Calculated properties

- ZrPtS4 (space group P2/m, No. 10), under uniaxial strain of +2% in the [010] direction, other dimensions fixed: PBE+D3(BJ) mean distance to the nearest neighbour 2.455 Å, shortest distance from S to its first shell of neighbours 2.432 Å, longest distance from S to its first shell of neighbours 2.568 Å
- Rb2Co3S4 (space group Fmmm, No. 69): GGA-PBEsol (remark: doubtful) hole mass (harmonic mean over directions) 2.014 m_e
- Cd2NF (space group P-3m1, No. 164): r²SCAN density 7.265 g/cm³, mean distance to the nearest neighbour 2.391 Å, lattice constant a 3.384 Å, lattice constant c 5.943 Å, mean distance from the Cd site to its 6 nearest neighbours 2.461 Å
- Nb2S5 (space group Pbam), at 7.5 GPa: GGA-PBE (remark: doubtful: it includes the strain energy of another functional's geometry) enthalpy relative to the I4/mmm structure -537.2 meV/atom
- Ag3Cu3Sn2 (space group Pmm2, No. 25): GGA-PBEsol density of states within about 0.2 eV of the Fermi level 0.288 states/eV per atom
- NaCuF2 (space group P4/mmm, No. 123): PET-MAD-S 1.6 (machine-learned potential) elastic constant C44 21.06 GPa
- ZrAsBr, isolated sheet, strained +1% along both in-plane axes: HSE computed smallest direct gap 2.688 eV
- MgCu4O5 (space group R-3m, No. 166): WC magnetic moment 0.00 μB/atom